Computed values

CuAu-I ordered In₀.₅Ga₀.₅As (space group P4̄m2), silicon–vacancy defect pair (SiIn–VGa), atomically ordered alloy / HSE06 hybrid DFT (remark: Si_In–v_Ga can rearrange into a lower defect; shallow levels aren't counted) / lower limit of the stable charge-state range -2 e
orthorhombic Ba₂TiS₄ (space group Pnma), (010)-oriented surface, terminated by S over Ba₂TiS₂, from the bulk band edges / r²SCAN+rVV10 / electron affinity χ 3.55 eV
scheelite HfGeO₄, (110)-oriented surface, terminated by O over O and HfGe / r2SCAN meta-GGA / change in distance of the outermost O atoms from the slab midplane on relaxation 0.23 Å
monoclinic AgZnPO₄ (space group P2₁/c) / r²SCAN with HSE06 band edges (remark: only lower bounds) / p-type doping limit above the VBM 1.08 eV / depth of the n-type pinning level below EC 1.30 eV
dolomite-type MgSn(BO₃)₂, (011̄2)-oriented surface, terminated by a half-occupied layer of B₂O₂ over 2 O, from the bulk band edges / HSE06 hybrid DFT / valence band maximum below the vacuum level 9.47 eV
LaSmNBr3 (space group C2/m) / r²SCAN+rVV10 / shortest Sm–N distance 2.30 Å / shortest La–N distance 2.45 Å / shortest Sm–Br distance 2.95 Å / shortest La–Br distance 3.04 Å
beta-Ga₂O₃ (space group C2/m), hafnium–hafnium defect pair (HfGa–HfGa) / HSE06 hybrid DFT (remark: shallow levels aren't counted) / q (only stable state) 2 e
orthorhombic Ti₄SiN₂ (space group Cmcm), (130)-oriented surface, terminated by Si over Ti / r2SCAN meta-GGA / azimuthally averaged tensile surface stress 3.0 N/m
tetragonal AgIn₅Se₈ (space group P4̄2m), silver monovacancy (VAg), growth conditions giving the lowest defect formation energy / r²SCAN+rVV10 with HSE06 band edges (remark: further charges may be stable) / formation energy E_f of the defect with charge +1 for a Fermi level at the top of the valence band 0.90 eV / formation energy E_f of the defect with charge 0 for a Fermi level at the top of the valence band 0.86 eV / formation energy E_f of the defect with charge -1 for a Fermi level at the top of the valence band 1.37 eV
Ho3GaS6 (space group Cmc21), (110) surface, ending in S over Ho, from the bulk band edges / HSE06 hybrid DFT (remark: 4f levels left out) / electron affinity χ 3.27 eV
monoclinic La₂GaN₃ (space group C2/c), (001)-oriented surface, terminated by N over La / r2SCAN meta-GGA / surface energy σ 1.37 J m-2
cubic Au₂ZrAl (space group Fm3̄m), (111)-oriented surface, terminated by a half-occupied layer of Au over Al / r2SCAN meta-GGA / work function φ 4.38 eV
C-type Sc₂O₃, nitrogen–hydrogen defect pair (N_O–Hᵢ) / HSE06 hybrid DFT (remark: N_O–H_i(+5) may not be converged; shallow levels aren't counted) / highest thermodynamically stable charge state 5 e
orthorhombic HfO₂ (space group Pca2₁), strontium–hydrogen defect pair (Sr_Hf–Hᵢ) / r2SCAN meta-GGA (remark: the host may rearrange around Sr_Hf–H_i(+2); the host may rearrange around Sr_Hf(+1)) / binding energy Eb (positive means attraction) for (Sr_Hf-Hᵢ)•• from Sr_Hf• + Hᵢ• 0.10 eV
LaRhAl6 (space group P4/mmm), (100) surface, ending in LaRhAl2 over 4 Al and, on the other side, ending in 4 Al over LaRhAl2 / r2SCAN meta-GGA / mean surface energy γ 1.37 J m-2 / isotropic part of the mean tensile surface stress 1.5 N/m
tetragonal Ta₂VO₆ (space group P4₂/mnm), (001)-oriented surface, terminated by a half-occupied layer of VO₂ over TaO₂ / r²SCAN+U / site-projected magnetic moment of the outermost V atoms 1.97 Bohr magnetons
vacancy-ordered double perovskite Rb₂PdCl₆, (111)-oriented surface, terminated by RbCl₃ over Pd / r²SCAN+rVV10 / calculated surface band gap 1.32 eV
MgZnSe (Mg fraction 0.111) (space group F4̄3m), configurationally random alloy / r²SCAN+rVV10 / mean atomic volume 22.8 Å³ per atom
monoclinic Sn₂TeSe₆ (space group C2/m), iron-on-tin substitution (FeSn), growth conditions giving the lowest defect formation energy / r²SCAN+rVV10 with HSE06 band edges (remark: further charges may be stable) / formation energy E_f of the defect with charge +1 for a Fermi level at the top of the valence band 0.85 eV / formation energy E_f of the defect with charge 0 for a Fermi level at the top of the valence band 0.69 eV / formation energy E_f of the defect with charge -1 for a Fermi level at the top of the valence band 0.99 eV / formation energy E_f of the defect with charge -2 for a Fermi level at the top of the valence band 1.69 eV
UIrSi3 (space group I4mm), (100) surface, ending in UIrSi3 over UIrSi3 / r2SCAN meta-GGA / work function φ 4.20 eV
monoclinic Ca₂BiF (space group P2₁/c), tin-on-bismuth substitution (SnBi) / r²SCAN+rVV10 with HSE06 band edges (remark: further charges may be stable) / ε(0/-) − Ev 0.58 eV / Ec − ε(0/-) 0.97 eV
triclinic C₁₆H₁₂N₂O₈ (space group P1̄), small hole polaron / r²SCAN+rVV10 / polaron binding energy 0.11 eV / trap level above the valence band edge 0.31 eV / strain energy of the distorted lattice 0.20 eV
triclinic KNa₂P₃O₉ (space group P1̄), nitrogen-on-oxygen substitution (NO), atomic position 2i: 0.15, 0.87, 0.35 / r²SCAN with HSE06 band edges / emission FWHM at 300 K for electron capture in charge state 0 0.84 eV
Li2CeMnCl8 (space group P2/m) / HSE06 hybrid DFT / calculated Eg (1L) 1.56 eV
hexagonal Ca₃SbBO₃ (space group P6₃/mmc), antisite oxygen on the antimony sublattice (OSb), growth conditions giving the lowest defect formation energy / r²SCAN with HSE06 band edges / defect formation energy at mid-gap 3.42 eV
triclinic Cs₄B₉S₉ (space group P1̄), (11̄0)-oriented surface, terminated by S over Cs, from the bulk band edges / HSE06 hybrid DFT / valence band maximum below the vacuum level 5.51 eV
monoclinic Y2O3 (space group C2/m), O vacancy, site 4i at 0.03 0 0.66 / r²SCAN with HSE06 band edges (remark: further charges may be stable) / ε(2+/+) − Ev 3.69 eV / Ec − ε(2+/+) 1.91 eV / ε(+/0) − Ev 4.37 eV / Ec − ε(+/0) 1.24 eV / ε(0/-) − Ev 5.12 eV / Ec − ε(0/-) 0.49 eV
tetragonal Sm₂Ti₂O₅S₂ (space group I4/mmm), titanium monovacancy (VTi) / r²SCAN with HSE06 band edges (remark: 4f levels left out) / ε(3-/4-) − Ev 0.37 eV / Ec − ε(3-/4-) 1.61 eV
cubic BAs (space group F4̄3m), carbon–silicon defect pair (CAs–SiB) / HSE06 hybrid DFT / total magnetic moment in charge state 0 0 Bohr magnetons
orthorhombic MgTa₂O₆ (space group Pbcn), fluorine-on-oxygen substitution (FO), Wyckoff position 8d at (0.08, 0.12, 0.59) / HSE06 hybrid DFT / ε(+/0) − Ev 4.70 eV / Ec − ε(+/0) 1.06 eV / ε(0/-) − Ev 4.76 eV / Ec − ε(0/-) 1.00 eV
orthorhombic LaAu (space group Pnma), (001)-oriented surface, terminated by LaAu over LaAu / r2SCAN meta-GGA / azimuthally averaged tensile surface stress 0.9 N/m
CuPt-type In₀.₅Ga₀.₅P, silicon-on-gallium substitution (SiGa), growth conditions giving the lowest defect formation energy / r²SCAN with HSE06 band edges / formation energy E_f of the defect with charge +1 for a Fermi level at the top of the valence band -0.51 eV / formation energy E_f of the defect with charge 0 for a Fermi level at the top of the valence band 0.96 eV